Calculated properties

According to r2SCAN meta-GGA, nitrogen on the oxygen site near the interface of a-Al2O3 on a-InGa3Zn2O8 (5.2 Å into the amorphous Al2O3 from interface 1, at a site bonded to 4 Al, Fermi level at the VBM of amorphous InGa3Zn2O8, against N2 molecules and O2 molecules) (remark: one site in one model; not checked against measurements) has a defect formation energy in charge state 0 of 5.21 eV and a defect formation energy in charge state -1 of 6.67 eV.